Within r2SCAN meta-GGA, Ba3LaInW2O12 (space group R3m) is found to have a density ρ of 7.77 g/cm3. Sr2NiAu3Sn4 (space group P-4m2) was studied in r2SCAN meta-GGA, where its density ρ equals 8.93 g/cm3. orthorhombic Mg2Zn5 (space group #72) was studied in r2SCAN meta-GGA, where its density ρ equals 5.51 g/cm3. rhombohedral Ca3SiO5 (space group #160) was studied in r2SCAN meta-GGA, where its density ρ equals 3.05 g/cm3. As measured, it has a density of 3.139 g/cm³ (hatrurite, 298 K). Within r2SCAN+rVV10, V2MoTe2Se4 (space group P3m1) is found to have a density ρ of 6.18 g/cm3. Within r2SCAN meta-GGA, tetragonal Ca2Ni3RhP4 (space group #115) is found to have a density ρ of 5.45 g/cm3. tetragonal TiFeIrZn (space group #119) was studied in r2SCAN meta-GGA, where its density ρ equals 10.9 g/cm3. Within r2SCAN meta-GGA, tetragonal ordered FeGa0.5Al0.5 (space group #139) (remark: elastically unstable) is found to have a density ρ of 6.73 g/cm3. rhombohedral Sc2(SO4)3 (space group #167) was studied in r2SCAN meta-GGA, where its density ρ equals 2.49 g/cm3. Experiment gives Sc2(SO4)3 (R-3) a density of 2.579 g/cm³. monoclinic Ba12V4O19 (space group #12) was studied in r2SCAN+U, where its density ρ equals 5.70 g/cm3. tetragonal NiPd4Zn (space group #123) was studied in r2SCAN meta-GGA, where its density ρ equals 10.9 g/cm3. Within r2SCAN meta-GGA, Ba8CuAu2 (space group C2/m) is found to have a density ρ of 4.51 g/cm3. monoclinic C3H6Br2Cu2N6 (space group #11) was studied in r2SCAN+rVV10 (remark: elastically unstable), where its density ρ equals 3.09 g/cm3. LiCdCoF6 (space group C2/c) was studied in r2SCAN+U, where its density ρ equals 4.54 g/cm3. Within r2SCAN+rVV10, orthorhombic Sn3Bi (space group #71) is found to have a density ρ of 8.19 g/cm3. Within r2SCAN meta-GGA, tetragonal Sr2PtZn3Sn4 (space group #115) is found to have a density ρ of 7.20 g/cm3. Ba2BiSbTe5 (space group Cmc21) was studied in r2SCAN+rVV10, where its density ρ equals 6.13 g/cm3. La2NiIr3Sn4 (space group P-4m2) was studied in r2SCAN meta-GGA, where its density ρ equals 10.6 g/cm3. tetragonal Ni2As (space group #129) was studied in r2SCAN meta-GGA (remark: elastically unstable), where its density ρ equals 8.61 g/cm3. Ba2RhPt3Sn4 (space group P-4m2) was studied in r2SCAN meta-GGA, where its density ρ equals 9.94 g/cm3. Within r2SCAN meta-GGA, tetragonal La2Pt4GaSb3 (space group #115) is found to have a density ρ of 11.3 g/cm3. Within r2SCAN meta-GGA, orthorhombic Tm3Fe4Ge4 (space group #71) is found to have a density ρ of 9.01 g/cm3. Within r2SCAN+U, monoclinic Cu4CoBr6F (space group #8) is found to have a density ρ of 4.65 g/cm3. Within r2SCAN meta-GGA, orthorhombic Co5Ni2Ga (space group #38) is found to have a density ρ of 9.11 g/cm3. Within r2SCAN meta-GGA, orthorhombic ordered Ba0.3Sr0.7 (space group #38) is found to have a density ρ of 2.87 g/cm3. Within r2SCAN+rVV10, orthorhombic CuAsO3 (space group #51) is found to have a density ρ of 5.05 g/cm3. Within r2SCAN+rVV10, UBi2 (space group P4/nmm) is found to have a density ρ of 12 g/cm3. Measurements on it find a density of 12.38 g/cm³ (tetragonal). Within r2SCAN+rVV10, tetragonal Ba2Pd4GeBi3 (space group #115) is found to have a density ρ of 9.39 g/cm3. triclinic Ba2SmMoO6 (space group #2) was studied in r2SCAN+U, where its density ρ equals 6.67 g/cm3. Bi12ZnO20 (space group I23) was studied in r2SCAN meta-GGA, where its density ρ equals 9.35 g/cm3. Within r2SCAN meta-GGA, La8RhAl2 (space group Immm) is found to have a density ρ of 6.38 g/cm3. Within r2SCAN+rVV10, trigonal W2MoTe2Se4 (space group #156) is found to have a density ρ of 8.33 g/cm3.